First-principles data

At the r2SCAN+rVV10 level, HgAuTe2 (P21/c) shows a relative energy of the chalcopyrite phase of 63 meV per atom.